Task: estimate the r2SCAN+rVV10 result for Cs3Nd2SmS6 (space group C2/m).
Answer: electron effective mass mn* (density of states) 1.2 m₀, electron effective density of states (Nc) at 300 K 3.4e+19 cm^-3, energy offset of the second conduction band from the first 0.53 eV, effective mass of a hole (m*h) 1.1 m₀, valence band DOS mass 2.0 m₀ and hole effective density of states (Nv) at 300 K 7e+19 cm^-3

Q: What does r2SCAN+rVV10 give for triclinic C3H4ON2S (space group P-1, no. 2)?
A: The electron effective mass mn* (density of states) is 3.1 m₀, the electron effective density of states (Nc) at 300 K is 1.4e+20 cm^-3, the energy offset of the second conduction band from the first is 0.31 eV, the effective mass of a hole (m*h) is 3.4 m₀, the valence band DOS mass is 4.3 m₀ and the hole effective density of states (Nv) at 300 K is 2.3e+20 cm^-3.

Q: What does DFT (r2SCAN) give for ThAl4C4 (space group I4/m)?
A: The electron effective mass mn* (density of states) is 1.3 m₀, the electron effective density of states (Nc) at 300 K is 3.7e+19 cm^-3, the energy offset of the second conduction band from the first is 1.31 eV, the effective mass of a hole (m*h) is 0.99 m₀, the valence band DOS mass is 1.8 m₀ and the hole effective density of states (Nv) at 300 K is 5.9e+19 cm^-3.

Task: estimate the r2SCAN+rVV10 result for monoclinic SrSn5Te6 (space group C2/m, no. 12).
Answer: electron effective mass mn* (density of states) 0.21 m₀, electron effective density of states (Nc) at 300 K 2.5e+18 cm^-3, energy offset of the second conduction band from the first 0.17 eV, effective mass of a hole (m*h) 0.12 m₀, valence band DOS mass 0.12 m₀ and hole effective density of states (Nv) at 300 K 1.1e+18 cm^-3

Task: estimate the DFT (r2SCAN) result for PdPtS2 (space group Pmmm).
Answer: electron effective mass mn* (density of states) 0.89 m₀, electron effective density of states (Nc) at 300 K 2.1e+19 cm^-3, energy offset of the second conduction band from the first 1.74 eV, effective mass of a hole (m*h) 0.67 m₀, valence band DOS mass 1.7 m₀ and hole effective density of states (Nv) at 300 K 5.3e+19 cm^-3

Q: What does DFT (r2SCAN) give for monoclinic Mg2ScNbN4 (space group P2/m, no. 10)?
A: The electron effective mass mn* (density of states) is 0.41 m₀, the electron effective density of states (Nc) at 300 K is 6.5e+18 cm^-3, the energy offset of the second conduction band from the first is 1.87 eV, the effective mass of a hole (m*h) is 0.63 m₀, the valence band DOS mass is 0.92 m₀ and the hole effective density of states (Nv) at 300 K is 2.2e+19 cm^-3.

Task: estimate the r2SCAN+rVV10 result for rhombohedral Li2TcBr6 (space group R-3, no. 148).
Answer: electron effective mass mn* (density of states) 6.5 m₀, electron effective density of states (Nc) at 300 K 4.2e+20 cm^-3, energy distance to the next-lowest conduction band with the same spin orientation 0.01 eV, effective mass of a hole (m*h) 4.5 m₀, valence band DOS mass 6.4 m₀ and hole effective density of states (Nv) at 300 K 4.1e+20 cm^-3

Q: What does r2SCAN+rVV10 give for tetragonal AgMg2GaTe4 (space group I-42m, no. 121)?
A: The electron effective mass mn* (density of states) is 0.30 m₀, the electron effective density of states (Nc) at 300 K is 4.2e+18 cm^-3, the energy offset of the second conduction band from the first is 0.82 eV, the effective mass of a hole (m*h) is 0.79 m₀, the valence band DOS mass is 0.99 m₀ and the hole effective density of states (Nv) at 300 K is 2.5e+19 cm^-3.